First-principles data

DFT (r2SCAN) gives Zr₃₀RuSn₁₈Si₅ (R-3m) an incompressibility of 117 GPa.
DFT (r2SCAN) predicts that ZrNiAu (I4mm) has an incompressibility of 162 GPa.
DFT (r2SCAN) gives Ba₆Y₂Al₄O₁₅ (P2/c) an incompressibility of 104 GPa. When Ba6Y2Al4O15 (phase not stated) is measured, the bulk modulus is 89.8 GPa (ceramic).
DFT (r2SCAN) gives Sr₂Cu₂CoO₂S₂ (I4/mmm) an incompressibility of 90 GPa.
DFT (r2SCAN) predicts that NbNiB (Cmcm) has an incompressibility of 255 GPa.
r2SCAN+rVV10 predicts that Au2Bi (Fd-3m) has an incompressibility of 119 GPa.
r2SCAN+U gives BiNiO₄ (I4₁md) an incompressibility of 146 GPa.
DFT (r2SCAN) gives LiIn₃As₂S₂ (P-4m2) an incompressibility of 47 GPa.
r2SCAN+rVV10 predicts that W2AlSi3 (P3112) has an incompressibility of 225 GPa.
DFT (r2SCAN) gives WGa26As27 (F-43m) an incompressibility of 72 GPa.
DFT (r2SCAN) predicts that Ca3Pb2O7 (Cmc21) has an incompressibility of 120 GPa.
DFT (r2SCAN) gives Li₄LaP₂ (R-3m) an incompressibility of 54 GPa.